Calculated properties

trigonal ordered InP0.25Sb0.75 (P3m1, no. 156) was studied in hybrid DFT (HSE06), where its compression modulus equals 48 GPa.